Computed values

monoclinic HfN4Nb2V (space group P2/m), +1.6% (100) biaxial strain by DFT-PBE => density of electronic states g(E) within roughly 0.2 eV on either side of the Fermi level 0.556 states/eV per atom, strain-induced change in total energy 6.993 meV/atom, mean in-plane stress (negative in compression) 6.696 GPa
cubic Co3NiSi8 (space group Pm-3m) by DFT (LDA) => lattice parameter a 5.295 Å, density ρ 5.148 g/cc, mean distance to the closest neighbouring atom 2.289 Å
WN (space group P63mc), +2.4% biaxial strain in the (10-10) plane by DFT-PBEsol => density of electronic states g(E) within roughly 0.2 eV on either side of the Fermi level 0.630 states/eV per atom, ⟨v_F⟩ 4.190 10⁵ m/s, strain-induced change in total energy 20.13 meV/atom, mean in-plane stress (negative in compression) 12.36 GPa
monoclinic Al7BN8 (space group Cm) by DFT-PBEsol => density ρ 3.273 g/cc, mean distance to the closest neighbouring atom 1.803 Å, lattice parameter a 20.22 Å, cell length b 3.057 Å, lattice parameter c 5.295 Å, conventional unit cell angle β 104.9 degrees
rhombohedral ordered Mg0.5Cd0.5Sn0.5Ge0.5O3 (space group R3), -1.5% (0001) biaxial strain by GLLB-SC => hole conductivity effective mass (directional harmonic mean) 2.046 m₀
Pd3Nb2Se8 (space group Pbam), +2% biaxial strain in the (001) plane, other dimensions held by DFT-PBEsol => strain-induced change in total energy 1.995 meV/atom, mean in-plane stress (negative in compression) 0.780 GPa
trigonal ordered Ga0.75Al0.25As (space group P3m1) by GW (G0W0@PBE) => calculated band-gap energy 1.40 eV [experiment: Ga0.75Al0.25As (alloy, F-43m): band gap 1.81 eV (film, 300 K, direct, reflectivity)]
GaScO3 (space group Cm), on the lattice of GaAlO3 by RPBE => calculated minimum direct band gap 3.298 eV
orthorhombic ordered Ba0.5Sr0.5ZrO3 (space group Amm2) by DFT (LDA) => CBM effective mass 0.52 m₀
hexagonal ordered Ta0.5Nb0.5N (space group P-6), -4.5% uniaxial deformation along [0001], cell otherwise fixed by DFT-PBE => mean distance to the closest neighbouring atom 2.072 Å, smallest first-neighbour distance of tantalum 2.040 Å, longest Ta bond length in the first coordination shell 2.128 Å
TiSiO4 (space group Cmmm), +4.5% uniaxial strain along [001] by GW (G0W0@PBE) => calculated minimum direct band gap 2.854 eV
trigonal C3Ge3Si5Sn (space group P3m1) by GFN1-xTB (tight binding) => frequency of the lowest Γ-point optical mode (negative values denote imaginary frequencies) 42.37 cm-1